First-principles data

formula & symmetry & case & method & result \\
\hline
HfSSe & P3m1, No. 156 & - & rev-vdW-DF2 & elastic tensor component C$_{33}$ 44.70 GPa; elastic tensor component C$_{44}$ 12.50 GPa \\
Sr$_2$HfZrO$_6$ & P4/mmm, No. 123 & - & DFT-PBEsol & elastic tensor component C$_{33}$ 358.5 GPa; elastic tensor component C$_{44}$ 78.77 GPa; VRH Poisson's ratio 0.255; aggregate compressional wave velocity V$_P$ 6.860 km s⁻¹; speed of sound (shear waves, polycrystal) 3.936 km s⁻¹; θ$_D$^el 540.9 K \\
Al$_4$Te$_2$SeS & P3m1, No. 156 & on the lattice of Ga4Te2SeS & PBE+D3(BJ) & elastic tensor component C$_{33}$ 42.30 GPa; elastic tensor component C$_{44}$ 13.51 GPa; VRH Poisson's ratio 0.255 \\
W$_3$MoO$_{12}$ & P4/mmm, No. 123 & - & DFT (LDA) & elastic tensor component C$_{33}$ 661.7 GPa; elastic tensor component C$_{44}$ 67.39 GPa \\
hafnium(IV) selenide (HfSe$_2$) & P6$_3$mc, No. 186 & on the lattice of HfS2 & PBE+D3(BJ) & elastic tensor component C$_{33}$ 117.8 GPa; elastic tensor component C$_{44}$ 23.10 GPa; VRH Poisson's ratio 0.278 \\
Sc$_2$GaAlO$_6$ & R3, No. 146 & - & DFT-PBE & elastic tensor component C$_{33}$ 246.0 GPa; elastic tensor component C$_{44}$ 76.87 GPa \\
CdZnTe2 & P3m1 & - & vdW-DF-cx & elastic tensor component C$_{33}$ 84.74 GPa; elastic tensor component C$_{44}$ 12.35 GPa \\
NiZrP$_2$ & P4/nmm, No. 129 & - & DFT-r2SCAN & elastic tensor component C$_{33}$ 259.4 GPa; elastic tensor component C$_{44}$ 82.35 GPa; VRH Poisson's ratio 0.279; aggregate compressional wave velocity V$_P$ 6.708 km s⁻¹; speed of sound (shear waves, polycrystal) 3.714 km s⁻¹; θ$_D$^el 505.5 K \\